We ran DFT-HSE06 on a Si dangling bond (backed by two C and one O) near the interface of SiO2 on 3C-SiC(001) (0.8 Å into the 3C-SiC from interface 2) (remark: one site in one model; one charge is only metastable; this method failed its lab check) and found that its transition level above valence band of 3C-SiC (0/-1) is 2.94 eV, its transition level below conduction band of 3C-SiC (0/-1) is -0.72 eV, its defect level (0/-1) above E_V of a-SiO2 is 5.04 eV and its E_c − E(0/-1), amorphous SiO2 is 2.43 eV.